{"compound": "AuCuF5", "space_group": "C2/c, #15", "system": "Li dopant on a Cu site (Li_Cu), 1/4 substitution", "method": "rVV10", "largest spin moment on one atom [μB]": 0.607}